Calculated properties

We ran r2SCAN+rVV10//rev-vdW-DF2 on HCN adsorbed on the Al/Rh-terminated RhAl(110) surface (remark: the same calculation in rev-vdW-DF2 missed its lab check on binding energies) and found that its harmonic free energy of adsorption at 10 Pa (200 °C) is -0.35 eV, its harmonic free energy of adsorption at 10 Pa (300 °C) is -0.10 eV and its harmonic free energy of adsorption at 10 Pa (400 °C) is 0.15 eV.

When Pca21-phase ZrO2 with tin on 3.12% of its cation sites and charge-uncompensated vacancies on 1.56% of its O sites (cell and ions relaxed to zero stress, single Zr31SnO63 SQS cell) is calculated with r2SCAN+rVV10 (remark: not checked against measurements), the Hill bulk modulus is 198 GPa and the Hill shear modulus is 103 GPa.